Within r²SCAN+D3(BJ), InTiY2N in P4/mmm, No. 123 is found to have a DOS within ~0.4 eV of EF of 0.408 states/eV per atom, a spin polarization around the Fermi energy of 11.57 % and a largest on-site spin moment of 0.940 μ_B.
Al3NiCuIrY3 in P-6, No. 174 was studied in WC, where its DOS within ~0.4 eV of EF equals 0.785 states/eV per atom.
Hf3S2SeTe3 in Cm, No. 8 was studied in optB88-vdW, where its DOS within ~0.4 eV of EF equals 0.172 states/eV per atom.
Pt3NiAl5 in P3m1 was studied in LDA, where its DOS within ~0.4 eV of EF equals 0.532 states/eV per atom.
Within HSE06, Sb_Nb in Nb2Ba3O7 in I4/mmm, No. 139 (1 in 4) is found to have a DOS within ~0.4 eV of EF of 0.250 states/eV per atom.
Within r2SCAN, NiGdO3 in R-3c, No. 167 is found to have a DOS within ~0.4 eV of EF of 0.115 states/eV per atom, a spin polarization around the Fermi energy of 97.41 %, a shear modulus (VRH average) of 82.16 GPa, an isotropic Young's modulus in the Voigt–Reuss–Hill (VRH) scheme of 216.9 GPa, a C11 of 315.4 GPa and a C12 of 179.2 GPa.
In_Bi in BiBa3O in Pm-3m, No. 221 (1 in 8) was studied in HISS (remark: doubtful), where its DOS within ~0.4 eV of EF equals 0.478 states/eV per atom.
V_O^× (site 2 of 6) in AgCa2TeO6 in P1, No. 1 (30-atom cell) was studied in HSE06, where its DOS within ~0.4 eV of EF equals 0.102 states/eV per atom.
Ga_Sc in AlB2-type ScB2 (12.5% Ga) was studied in r²SCAN+D3(BJ), where its DOS within ~0.4 eV of EF equals 0.271 states/eV per atom.
Within OFR2, CaRhZn2 in Cmcm is found to have a DOS within ~0.4 eV of EF of 0.439 states/eV per atom.
TiCrAs in P-62m was studied in PBEsol, where its DOS within ~0.4 eV of EF equals 0.709 states/eV per atom.
Br_Se (next to 3 Cr and 1 Mn) in MnCr4AgSe8 in I-4m2, No. 119 (1 in 16) was studied in PBEsol, where its DOS within ~0.4 eV of EF equals 0.225 states/eV per atom, its spin polarization around the Fermi energy equals 89.17 %, its net spin magnetization integrated over the cell equals 33 μ_B and its largest on-site spin moment equals 4.131 μ_B.
Ga substituting for Si (site 2 of 2) in MoSi3C4 in Pmm2 (16.7% Ga) was studied in HSE06, where its DOS within ~0.4 eV of EF equals 0.240 states/eV per atom.
Within OFR2, Y_i^× in YLaPS in R3m, No. 160 (52-atom cell) is found to have a DOS within ~0.4 eV of EF of 0.405 states/eV per atom.
Within LDA, V substituting for Pd in PdAl in P213 (3.12% V) (remark: doubtful) is found to have a DOS within ~0.4 eV of EF of 0.268 states/eV per atom.
SnZn5Ca6 in Immm, No. 71 was studied in HISS, where its DOS within ~0.4 eV of EF equals 0.445 states/eV per atom.
GdV4Mn3O12 in Im-3 was studied in HSE06, where its DOS within ~0.4 eV of EF equals 0.000 states/eV per atom and its largest on-site spin moment equals 7.022 μ_B.
Within optB88-vdW, Mo_Pt^× in AlPtMo6 in P-4m2, No. 115 (32-atom cell) is found to have a DOS within ~0.4 eV of EF of 0.726 states/eV per atom.
Within HSE06, ZrHfN in P2/m, No. 10 is found to have a DOS within ~0.4 eV of EF of 0.505 states/eV per atom and a ΔH_mix relative to Hf2N (P-3m1) and Zr2N (P-3m1) of -1.899 meV atom⁻¹.
Within vdW-DF-C09, a neutral Ge vacancy (site 1 of 3) in La2Ir3ZnGe4 in C222 (30-atom cell) is found to have a DOS within ~0.4 eV of EF of 0.526 states/eV per atom.
Si_N (6-fold site) in WZnN2 in P6_3mc, No. 186 (25% Si) was studied in WC, where its DOS within ~0.4 eV of EF equals 0.345 states/eV per atom.
Ag substituting for Cu in Hf2CuAs4 in P-4m2 (1 in 4) was studied in PBEsol, where its DOS within ~0.4 eV of EF equals 0.234 states/eV per atom.
Within HISS, Se_Ag^× (site 1 of 2) in Ag2MgTeSe4 in Imma, No. 74 (32-atom cell) (remark: doubtful) is found to have a DOS within ~0.4 eV of EF of 0.114 states/eV per atom.
Ga substituting for Sb in A15 V3Sb in Pm-3n (1 in 8) was studied in r²SCAN+SOC, where its DOS within ~0.4 eV of EF equals 0.894 states/eV per atom.
Within OFR2, IrLaSb in P31m, No. 157 is found to have a DOS within ~0.4 eV of EF of 0.551 states/eV per atom.
Within r²SCAN-L, Nb2Te in C2/m, No. 12 is found to have a DOS within ~0.4 eV of EF of 0.626 states/eV per atom.
Within LDA, Sr_Pt^× in ZnPtSrBa in R3m, No. 160 (28-atom cell) is found to have a DOS within ~0.4 eV of EF of 0.684 states/eV per atom.
Within v2-sregTM, a neutral Sc vacancy (site 1 of 6) in MgSc3N in P1 (30-atom cell) is found to have a DOS within ~0.4 eV of EF of 0.957 states/eV per atom.
Al_Pt in SnPtMg2 in P4/mmm, No. 123 (1 in 8) was studied in sX-LDA, where its DOS within ~0.4 eV of EF equals 0.306 states/eV per atom.
Ge_Si in Fe2UCSi in Cmcm, No. 63 (25% Ge) was studied in r2SCAN (remark: doubtful), where its DOS within ~0.4 eV of EF equals 0.888 states/eV per atom, its spin polarization around the Fermi energy equals 37.99 %, its net spin magnetization integrated over the cell equals 2.583 μ_B and its largest on-site spin moment equals 1.746 μ_B.
Nb_Cr^× in AlCr3Nb2 in R-3m, No. 166 (24-atom cell) was studied in r2SCAN, where its DOS within ~0.4 eV of EF equals 0.597 states/eV per atom.
V in Im-3m, No. 229 was studied in HSE06, where its DOS within ~0.4 eV of EF equals 1.285 states/eV per atom.